Computed values

FeSi-type AlPt, neutral Al antisite on the Pt site ($\mathrm{Al_{Pt}}$), 32 atoms per supercell by r²SCAN -> average nearest-neighbor outward relaxation at the defect site 0.124 Å, maximum change in position of a host atom 0.144 Å
Au5Sn in R32, Cd substituting for Sn, 1 in 4 by GGA-PBEsol (remark: doubtful) -> density of states N(E) averaged over approximately E$_F$ ± 0.4 eV 0.317 states/eV per atom
LaCeO$_2$Te in I4mm, #107 by GGA-PBE (remark: doubtful) -> density of states N(E) averaged over approximately E$_F$ ± 0.2 eV 1.823 states/eV per atom
beta-MoB2 in R-3m by MACE-MPA-0 (machine-learned potential) -> formation enthalpy -0.4 eV per atom [lab value: MoB2 (phase not stated): formation enthalpy -23 kcal/mol (298 K)]